With MS-B86bl, we obtain for Mn2Sn [P4/nmm] a magnetic moment of 2.2 μ_B/atom. Experiment gives Mn2Sn (P63/mmc) a saturation moment per atom of 0.9 μB.
With PBEsol+SOC, we obtain for Au2NiGa [P4/mmm] (on the lattice of Ir2NiGa) a magnetic moment of 0.0 μ_B/atom.
Calculations on As2Mn3O2Sr2 [I-4m2] (keeping the Ba2Mn3As2O2 lattice) with SOGGA yield a magnetic moment of 0.5 μ_B/atom.
Calculations on Au5Fe [Cmmm] (keeping the PdAu5 lattice) with r2SCAN yield a magnetic moment of 0.6 μ_B/atom.
Calculations on Fe3MnNi2Pt6 [C2/m] with optB86b-vdW (remark: not the ground state) yield a magnetic moment of 1.3 μ_B/atom.
Calculations on Ni3Rh [Pm-3m] with LDA (VWN) yield a magnetic moment of 0.6 μ_B/atom.
With rVV10+SOC, we obtain for CoNiS2 [P-4m2] (ε_[100] = +1.5%, uniaxial) a magnetic moment of 0.0 μ_B/atom.
With PBEsol, we obtain for CoNi4Pd [P2/m] (remark: doubtful: it relaxed to a cell whose proportions differ from the given one's by over 8%) a magnetic moment of 0.8 μ_B/atom.